First-principles data

Q: What does PBEsol give for La₂C₃ (lanthanum sesquicarbide) (No. 12)?
A: The logarithmically averaged phonon energy ħω_log is 18.8 meV, the clean-limit London penetration depth is 55 nm, the clean-limit coherence length is 90 nm, the spread of SC gap Δ(k) over the FS is 75 % and the electron–phonon coupling constant times mean square phonon energy is 830 meV².

Task: estimate the r2SCAN result for ScGaAl₂ (No. 123).
Answer: line resistivity at 8 nm linewidth and 300 K (square cross-section, r2SCAN) 24.6 uOhm cm